- MoSe2 (P-6m2): r2SCAN+rVV10 acceptor ionisation energy in the hydrogen-like model 156.3 meV, aB* of a hydrogen-like acceptor 4.4 Å, Eb (hydrogenic donor) 90.6 meV, effective donor Bohr radius aD 7.7 Å, static relative permittivity εr screening a point charge 10.4
- La4TlK3Se8 (No. 166): r2SCAN+rVV10 acceptor ionisation energy in the hydrogen-like model 42.2 meV, aB* of a hydrogen-like acceptor 12.5 Å, Eb (hydrogenic donor) 83.0 meV, effective donor Bohr radius aD 6.7 Å, static relative permittivity εr screening a point charge 13.9
- K3NaGe4O6 (R3): r²SCAN acceptor ionisation energy in the hydrogen-like model 62.4 meV, aB* of a hydrogen-like acceptor 11.9 Å, static relative permittivity εr screening a point charge 9.8
- Bi2Ge2O7 (No. 12): r²SCAN acceptor ionisation energy in the hydrogen-like model 93.8 meV, aB* of a hydrogen-like acceptor 4.2 Å, Eb (hydrogenic donor) 29.5 meV, effective donor Bohr radius aD 12.6 Å, static relative permittivity εr screening a point charge 19.4
- chalcopyrite AlAgTe2: r2SCAN+rVV10 acceptor ionisation energy in the hydrogen-like model 71.1 meV, aB* of a hydrogen-like acceptor 10.5 Å, Eb (hydrogenic donor) 22.2 meV, effective donor Bohr radius aD 34.4 Å, static relative permittivity εr screening a point charge 9.4
- TiPb3O5 (No. 26): r²SCAN acceptor ionisation energy in the hydrogen-like model 54.1 meV, aB* of a hydrogen-like acceptor 6.1 Å, Eb (hydrogenic donor) 25.5 meV, effective donor Bohr radius aD 12.8 Å, static relative permittivity εr screening a point charge 21.8
- Ag2CsI3 (No. 115): r2SCAN+rVV10 acceptor ionisation energy in the hydrogen-like model 349.41 meV, aB* of a hydrogen-like acceptor 3.4 Å, Eb (hydrogenic donor) 101.81 meV, effective donor Bohr radius aD 11.5 Å, static relative permittivity εr screening a point charge 6.5
- CdSeS (No. 31): r²SCAN acceptor ionisation energy in the hydrogen-like model 67.6 meV, aB* of a hydrogen-like acceptor 7.0 Å, Eb (hydrogenic donor) 37.2 meV, effective donor Bohr radius aD 13.2 Å, static relative permittivity εr screening a point charge 14.4
- ordered Sn0.5Ge1.5O3 (No. 146): r²SCAN acceptor ionisation energy in the hydrogen-like model 143.9 meV, aB* of a hydrogen-like acceptor 5.5 Å, Eb (hydrogenic donor) 254.2 meV, effective donor Bohr radius aD 3.2 Å, static relative permittivity εr screening a point charge 9.2
- NaY2CuSe4 (Cmcm): r²SCAN acceptor ionisation energy in the hydrogen-like model 59.6 meV, aB* of a hydrogen-like acceptor 6.6 Å, Eb (hydrogenic donor) 77.2 meV, effective donor Bohr radius aD 5.1 Å, static relative permittivity εr screening a point charge 18.4
- ordered Ge0.5Si0.5S2 (No. 82): r²SCAN acceptor ionisation energy in the hydrogen-like model 365.2 meV, aB* of a hydrogen-like acceptor 2.7 Å, Eb (hydrogenic donor) 294.5 meV, effective donor Bohr radius aD 3.3 Å, static relative permittivity εr screening a point charge 7.6
- CdHg2MgGe2Si2P8 (No. 81): r²SCAN acceptor ionisation energy in the hydrogen-like model 23.4 meV, aB* of a hydrogen-like acceptor 21.7 Å, static relative permittivity εr screening a point charge 13.9
- Bi2SeS2 (No. 62): r2SCAN+rVV10 acceptor ionisation energy in the hydrogen-like model 12.9 meV, aB* of a hydrogen-like acceptor 10.7 Å, Eb (hydrogenic donor) 2.4 meV, effective donor Bohr radius aD 51.4 Å, static relative permittivity εr screening a point charge 54.2
- cadmoindite (In2CdS4): r²SCAN acceptor ionisation energy in the hydrogen-like model 154.01 meV, aB* of a hydrogen-like acceptor 3.7 Å, Eb (hydrogenic donor) 13.25 meV, effective donor Bohr radius aD 42.9 Å, static relative permittivity εr screening a point charge 12.6
- HfGeO4 (No. 109): r²SCAN acceptor ionisation energy in the hydrogen-like model 50.9 meV, aB* of a hydrogen-like acceptor 4.5 Å, Eb (hydrogenic donor) 6.1 meV, effective donor Bohr radius aD 36.1 Å, static relative permittivity εr screening a point charge 33.0
- InTlS2-II (No. 166): r2SCAN+rVV10 acceptor ionisation energy in the hydrogen-like model 17.1 meV, aB* of a hydrogen-like acceptor 12.3 Å, Eb (hydrogenic donor) 4.1 meV, effective donor Bohr radius aD 54.0 Å, static relative permittivity εr screening a point charge 32.6